| compound | system | functional | remark | fragmentation energy at 0 K [eV] |
|---|---|---|---|---|
| the gas-phase dissociation CHF2CF2CHF2⁺ → CHF2CF2CHF⁺ + F | parent molecule: 1,1,2,2,3,3-hexafluoropropane | ωB97M-V//ωB97X-D3(BJ) | not checked against measurements | 2.67 |
| gas-phase fragmentation [MoBr(CO)3]⁺ → [MoBr(CO)2]⁺ + CO | - | ωB97M-V//ωB97X-D3(BJ) | not checked against measurements; a ground state's spin is unsure | 1.32 |
| gas-phase dissociation HNEtMe⁺ → NHEt + CH3⁺ | parent molecule: ethylmethylamine | ωB97M-V//ωB97X-D3(BJ) | not checked against measurements | 5.10 |
| As⁺ + N dissociation channel of isolated AsN⁺ | parent molecule: arsenic mononitride | ωB97M-V//ωB97X-D3(BJ) | not checked against measurements; an atom's spin-orbit lowering may be too small | 3.12 |
| gas-phase dissociation PtCp(OH)⁻ (rearranged) → PtCp⁻ + OH | - | ωB97M-V//ωB97X-D3(BJ) | not checked against measurements | 4.00 |
| the gas-phase dissociation SiBrI⁺ → SiBr + I⁺ | - | ωB97M-V//ωB97X-D3(BJ) | not checked against measurements | 4.21 |
| gas-phase dissociation ZrCpH⁻ → ZrH⁻ + Cp | - | ωB97M-V//ωB97X-D3(BJ) | not checked against measurements; a ground state's spin is unsure | 4.42 |
| gas-phase dissociation of the weakly bound complex GeH2(PH3)⁻ into GeH(PH3) and H⁻ | - | ωB97M-V//ωB97X-D3(BJ) | not checked against measurements | 2.57 |
| the gas-phase dissociation IrMeCl⁺ → IrMe⁺ + Cl | - | ωB97M-V//ωB97X-D3(BJ) | not checked against measurements | 3.02 |
| the gas-phase dissociation In(OH)3⁺ → In(OH)2 + OH⁺ | - | ωB97M-V//ωB97X-D3(BJ) | not checked against measurements | 6.27 |
| gas-phase dissociation GeCl3(OPh)⁻ → GeCl3 + OPh⁻ | - | ωB97M-V//ωB97X-D3(BJ) | not checked against measurements | 2.44 |
| cleavage of free GaH2⁺ into GaH and H with the charge retained on the H fragment | - | ωB97M-V//ωB97X-D3(BJ) | not checked against measurements | 8.11 |
| gas-phase dissociation ZnEt2(NCMe)⁺ → ZnEt2⁺ + MeCN | NCMe: acetonitrile | ωB97M-V//ωB97X-D3(BJ) | not checked against measurements | 1.37 |
| the gas-phase dissociation ZrOBr⁺ → ZrO⁺ + Br | - | ωB97M-V//ωB97X-D3(BJ) | not checked against measurements | 3.66 |
| gas-phase dissociation WOF4(OMe2)⁻ → WOF3(OMe2)⁻ (as loosely held pieces) + F | - | ωB97M-V//ωB97X-D3(BJ) | not checked against measurements; a ground state's spin is unsure | 5.54 |
| fragmentation of gaseous SiH2(NH2)⁺ to SiH(NH2)⁺ and a neutral H atom | - | ωB97M-V//ωB97X-D3(BJ) | not checked against measurements | 3.95 |